SOGGA predicts that the (100) surface of Ba3GeO [Pnma] (7.5 Å film) (remark: doubtful: it includes the strain energy of another functional's geometry) has an E_surf of 0.40 J m⁻². SevenNet-l3i5 (machine-learned potential) gives intermetallic CrNi5(101) surface [P4/mmm] (9.5 Å thick) an E_surf of 2.44 J m⁻². DFT-r2SCAN gives the (100) surface of Ir3Co [Imm2] (4.0 Å film) (remark: doubtful: it includes the strain energy of another functional's geometry) an E_surf of 2.97 J m⁻². DFT-r2SCAN predicts that strontium nickelate(001) surface [Pnma] (10.7 Å thick) has an E_surf of 0.98 J m⁻². DFT-PBEsol gives a (100)-oriented surface of SrRuGe3 (strontium ruthenium germanide) [I4mm] (13.3 Å thick) an E_surf of 1.03 J m⁻². SevenNet-l3i5 (machine-learned potential) predicts that a (110)-oriented surface of MoMnIrSi (molybdenum manganese iridium silicide) [F-43m] (6.3 Å thick) has an E_surf of 1.72 J m⁻². DFT-HSE06 predicts that the (110) surface of Pt4Au5 [I4/mmm] (18.1 Å film) (remark: doubtful: it includes the strain energy of another functional's geometry) has an E_surf of 1.69 J m⁻². DFT-HSE06 gives CSi7(100) surface [C2/m] (3.7 Å thick) (remark: doubtful: it includes the strain energy of another functional's geometry) an E_surf of 0.49 J m⁻². PET-OMat-S (machine-learned potential) gives the (110) surface of Cu2SnSSe2 [Cmc21] (11.8 Å film) an E_surf of 0.30 J m⁻². DFT (LDA) predicts that intermetallic ZrAg2In(110) surface [P4mm] (9.0 Å thick) (remark: doubtful: it includes the strain energy of another functional's geometry) has an E_surf of 1.47 J m⁻². DFT-r2SCAN gives intermetallic HfTiTaPd(110) surface [P4mm] (11.4 Å thick) an E_surf of 2.13 J m⁻². SevenNet-0 (machine-learned potential) gives a (100)-oriented surface of Ba2MgF6 (barium magnesium fluoride) [I4/mmm] (8.0 Å thick) an E_surf of 0.44 J m⁻².